Calculated properties

MeNH2 adsorbed on bare Ge(100), with buckled dimers (p(2×2)), coverage 0.78 per nm², intact by r²SCAN+rVV10 → shortest adsorbate–surface N–Ge distance 2.09 Å, largest Δr(C–N) upon adsorption 0.016 Å, largest Δr(C–H) upon adsorption -0.009 Å, largest Δr(N–H) upon adsorption 0.006 Å